First-principles data

the exit-channel complex of the gas-phase ReF6 + AlH(CH3)2 → ReHF5 + Al(CH3)2F ligand exchange (multiplicity: doublet) was studied in PBE0-D3(BJ)//ωB97X-D3(BJ) (remark: not checked against measurements; strong spin-orbit coupling is left out), where its H − H(separated reactants) at 298 K equals -218.3 kJ mol⁻¹.
the pre-reaction complex of the gas-phase ligand exchange GaHF2 + AlH3 → GaH2F + AlH2F (in the singlet electronic state) was studied in PBE0-D3(BJ)//ωB97X-D3(BJ) (remark: not checked against measurements), where its H − H(separated reactants) at 298 K equals -90.6 kJ mol⁻¹.
the product complex of the gas-phase protolysis Cu(P(CH3)3)(acac) + HI → Cu(P(CH3)3)I + Hacac (singlet; Hacac: acetylacetone (enol), acac: acetylacetonate) was studied in ωB97M-V//ωB97X-D3(BJ) (remark: not checked against measurements), where its H − H(separated reactants) at 298 K equals -114.3 kJ mol⁻¹.
the reactant complex for gas-phase abstraction from Ta(CH3)3Cl2 by CF3 to give Ta(CH2)(CH3)2Cl2 and CHF3 (multiplicity: doublet) was studied in PW6B95-D3(BJ)//ωB97X-D3(BJ) (remark: not checked against measurements), where its H − H(separated reactants) at 298 K equals -7.2 kJ mol⁻¹.
the reactant adduct in the vapor-phase protolysis step Ir(OH)2F4 + H2O → Ir(OH)3F3 + HF (multiplicity = 4) was studied in ωB97M-V//ωB97X-D3(BJ) (remark: not checked against measurements; strong spin-orbit coupling is left out), where its H − H(separated reactants) at 298 K equals -51.9 kJ mol⁻¹.
Within r²SCAN-D4//ωB97X-D3(BJ), the product complex of the gas-phase protolysis MoO2(acac)2 + HCl → MoO2(acac)Cl + Hacac (singlet; Hacac: acetylacetone (enol), acac: acetylacetonate) (remark: not checked against measurements) is found to have a H − H(separated reactants) at 298 K of -47.7 kJ mol⁻¹.
the reactant adduct in the vapor-phase protolysis step Ti(NH2)3Cl + NH3 → Ti(NH2)4 + HCl (in the singlet electronic state) was studied in PW6B95-D3(BJ)//ωB97X-D3(BJ) (remark: not checked against measurements), where its H − H(separated reactants) at 298 K equals -36.3 kJ mol⁻¹.
Within PW6B95-D3(BJ)//ωB97X-D3(BJ), the reactant adduct in the vapor-phase protolysis step Ta(CH3O)2(NH2)3 + NH3 → Ta(CH3O)(NH2)4 + CH3OH (in the singlet electronic state) (remark: not checked against measurements) is found to have a H − H(separated reactants) at 298 K of -19.7 kJ mol⁻¹.